First-principles data

compound; space group; case; functional; remark; result
polar dissociation of an isolated SiH2Cl molecule to SiH2⁺ and Cl⁻ by electron impact; -; -; PBE0-D3(BJ)//ωB97X-D3(BJ); not checked against measurements; thermodynamic threshold energy at 0 K 9.29 eV
the gas-phase reaction Si(CH2Ph)(OMe)3 → Si(OMe)3 + CH2Ph; -; -; CCSD(T)//PBE0-D3(BJ); -; bond dissociation enthalpy (BDE) at 298 K 356.3 kJ/mol
elementary step *C2H6 → 2 *CH3 on the Ru/Si-terminated (110) facet of CsCl-structured RuSi; -; -; RPBE//rev-vdW-DF2; the reactant is unbound in this method, so this means little; E_a from the adsorbed reactant 2.97 eV
HfO2; Pca21, orthorhombic; Hf-site vacancy, charge -3, spin 1/2, about C1 symmetry, nucleus: O with 4 Hf at 2.16 to 2.27 Å and 1 O at 2.20 Å, 2.2 Å from the atom with the most spin; r2SCAN on HSE06 geometries; "this charge is never the stable one; the electron may be partly the host's own"; "¹⁷O quadrupole coupling constant -2.62 MHz; net spin within the atom's Voronoi cell 0.187 electrons"
gaseous AlBr3(OH2); -; -; PBE0-D3(BJ); -; "min. d(Al-Br) (central atom–ligand) 2.248 Å; r_max(Al–Br), central atom to ligand 2.273 Å; Al-O bond length (central atom to ligand) 1.951 Å; IAO partial charge of the central Al atom 0.83 e; net atomic charge of the central aluminum atom by Bader partitioning 2.38 e"
amorphous In-Ga-Zn oxide (In:Ga:Zn = 3:1:2); -; "O atom (of a hydroxyl; neighbours Zn at 2.14 Å (which has 5 O), In at 2.15 Å (6 O), In at 2.57 Å (6 O); H at 0.979 Å; 0.98 Å from the defect) at interstitial H (charge +1; as a hydroxyl; nearest metals Zn at 2.4 Å, In at 2.5 Å, In at 2.7 Å, Ga at 3.0 Å and In at 3.0 Å)"; r2SCAN with half a core hole; "such values missed their lab check; a learned potential made the glass"; "oxygen K-edge absorption threshold shift ΔE relative to the same atom in the absence of the defect 2.23 eV; shift of the intensity-weighted mean energy of the O K-edge absorption vs. the same atom with the defect absent 1.43 eV"
O-site N dopant in amorphous InGaZnO (In/Ga/Zn = 2/1/1); -; charge -1, as a nitride ion, with N bonded to Ga at 1.83 Å, Ga at 1.86 Å, Zn at 1.99 Å, In at 2.08 Å; r²SCAN; a learned potential made the glass; "ω_max of the defect (harmonic, host fixed) 805 1/cm; Bader charge on that N atom -1.60 e"
InGaZnO4 quenched into the amorphous state at 270 K ps⁻¹; -; "O atom (bonded to 1 Ga and 2 Zn; 2.97 Å from the defect) at an O vacancy (charge 0; the missing O was bonded to 2 Ga and 1 Zn; nearest metals Zn at 1.6 Å, Ga at 1.8 Å, Ga at 1.8 Å, Zn at 3.2 Å and In at 3.4 Å)"; r²SCAN; "such values missed their lab check; a learned potential made the glass"; "¹⁷O NMR quadrupolar coupling parameter C_Q 5.27 MHz; electric field gradient asymmetry parameter 0.78"
diamond cubic Si; Fd-3m; Ge on Si's site next to Zn on Si's site, charge 0, spin 1, about Cs symmetry, nucleus: Ge with 3 Si at 2.37 to 2.40 Å and 1 Zn at 2.50 Å, part of the defect and with the most spin; DD-PBE0 on HSE06 geometries; the ground state is unsure; net spin within the atom's Voronoi cell 0.222 electrons
gas-phase reaction B(iPr)Cl2 → BCl2 + iPr; -; -; PBE0-D3(BJ); -; "d_reactant(B-C), leaving ligand 1.562 Å; total Wiberg-Mayer bond order to the leaving ligand 0.98; relaxed force constant of the dissociating bond 370 N/m; net charge on the dissociating ligand in the undissociated reactant from Bader analysis -0.59 e; vertical bond dissociation energy, electronic energy only 457 kJ/mol"
amorphous SiO2 with 4.1 OH per nm²; -; "reaction O-H* + HfCp2Cl2 → O-Hf(C5H5)2Cl* + HCl (HfCp2Cl2 = dichlorobis(cyclopentadienyl)hafnium) at a full inhibitor layer of acetic acid (bound by AcOH + OH* → C2H3O2* + H2O; 3.4 per nm²), less one molecule per cell,, 1.45 nm² cell"; ωB97M-V//r2SCAN+rVV10; "not checked against measurements; an unconfirmed saddle; one patch of a glass that a learned potential made; the slab has a lower form"; "ΔE‡ relative to the separated reactants 0.07 eV; activation energy from the adsorbed state 1.14 eV; ΔE_TS, inhibited minus uninhibited surface, each at its best site 0.50 eV"
hydroxylated α-Al2O3(0001) (15.3 bridging OH/nm²); -; "Al atom (in C2H6Al; bonded to 2 C, and to 2 O of the surface) of the adsorbed product of the step O-SiMe3* + Al2Me6 → O-Al2Me5* + SiMe4 (earlier: SiMe3(NMe2) binds at O-H and loses NMe2 as HNMe2), at a coverage of 0.73/nm²"; PBEsol ΔSCF on r2SCAN+rVV10 geometries; "its lab check passed, but had no case like this; the product may have lower forms"; Al 2p3/2 relative binding energy (substrate line set to zero) -0.02 eV